With PET-OMAD-S (machine-learned potential), we obtain for BaRu2AsP [I4mm] a bulk modulus of 84 GPa.